Computed values

## rhombohedral LiSbS2 (R-3m)
PBE, averaged at 300 K results
direction-averaged hole mass: 0.92 mₑ

## monoclinic LiCdPS3 (Cc)
DFT (r2SCAN) results
E_form: -0.73 eV/atom